DFT results

Task: estimate the scalar-relativistic r2SCAN result for an isolated pair of neutral Mg and Zr atoms (lowest electronic state found).
Answer: energy of the next electron configuration found above the lowest (1.4 Å apart) 0.34 eV, energy of the next electron configuration found above the lowest (1.5 Å apart) 0.11 eV, energy of the next electron configuration found above the lowest (1.6 Å apart) 0.06 eV, energy of the next electron configuration found above the lowest (1.8 Å apart) 0.17 eV, energy of the next electron configuration found above the lowest (2 Å apart) 0.50 eV and energy of the next electron configuration found above the lowest (2.2 Å apart) 0.59 eV

Q: What does scalar-relativistic r2SCAN give for the phosphorus–scandium neutral-atom pair in isolation (putative electronic ground state)?
A: The energy of the next electron configuration found above the lowest (1.6 Å apart) is 0.01 eV, the energy of the next electron configuration found above the lowest (1.8 Å apart) is 0.52 eV and the energy of the next electron configuration found above the lowest (2 Å apart) is 0.71 eV.

Task: estimate the scalar-relativistic r2SCAN result for the boron–iodine neutral-atom pair in isolation (putative electronic ground state).
Answer: energy of the next electron configuration found above the lowest (1.6 Å apart) 0.96 eV

Q: What does scalar-relativistic r2SCAN give for an isolated pair of neutral Br and Rb atoms (lowest electronic state found)?
A: The energy of the next electron configuration found above the lowest (0.4 Å apart) is 0.92 eV, the energy of the next electron configuration found above the lowest (0.6 Å apart) is 0.83 eV, the energy of the next electron configuration found above the lowest (0.7 Å apart) is 0.76 eV, the energy of the next electron configuration found above the lowest (0.8 Å apart) is 0.69 eV, the energy of the next electron configuration found above the lowest (0.9 Å apart) is 0.60 eV and the energy of the next electron configuration found above the lowest (1 Å apart) is 0.21 eV.

Q: What does scalar-relativistic r2SCAN give for the helium–boron neutral-atom pair in isolation (putative electronic ground state)?
A: The energy of the next electron configuration found above the lowest (2.2 Å apart) is 0.39 eV, the energy of the next electron configuration found above the lowest (2.4 Å apart) is 0.23 eV and the energy of the next electron configuration found above the lowest (2.6 Å apart) is 0.14 eV.

Task: estimate the scalar-relativistic r2SCAN result for an isolated pair of neutral Mn and Ba atoms (lowest electronic state found).
Answer: energy of the next electron configuration found above the lowest (1.8 Å apart) 0.52 eV, energy of the next electron configuration found above the lowest (2 Å apart) 0.91 eV, energy of the next electron configuration found above the lowest (2.2 Å apart) 0.69 eV, energy of the next electron configuration found above the lowest (2.4 Å apart) 0.56 eV and energy of the next electron configuration found above the lowest (2.6 Å apart) 0.50 eV

Task: estimate the scalar-relativistic r2SCAN result for the lutetium–hafnium neutral-atom pair in isolation (putative electronic ground state).
Answer: energy of the next electron configuration found above the lowest (2 Å apart) 0.22 eV, energy of the next electron configuration found above the lowest (2.2 Å apart) 0.14 eV and energy of the next electron configuration found above the lowest (2.4 Å apart) 0.10 eV

Task: estimate the scalar-relativistic r2SCAN result for the cobalt–rhenium neutral-atom pair in isolation (putative electronic ground state).
Answer: energy of the next electron configuration found above the lowest (0.3 Å apart) 0.01 eV, energy of the next electron configuration found above the lowest (0.35 Å apart) 0.14 eV, energy of the next electron configuration found above the lowest (0.45 Å apart) 0.76 eV, energy of the next electron configuration found above the lowest (0.5 Å apart) 0.44 eV, energy of the next electron configuration found above the lowest (0.6 Å apart) 0.51 eV and energy of the next electron configuration found above the lowest (0.7 Å apart) 0.80 eV